formula  space group  functional  low-frequency dielectric constant
Al3CrS6  R3  r2SCAN and HSE06  13.3